Simulation summary

Formula & Symmetry & Functional & Mean distance from Nd to its 17 nearest neighbours [Å] \\
\hline
Ni$_4$NdLaGe$_2$Sb$_2$ & #74 & DFT (PBEsol) & 3.261 \\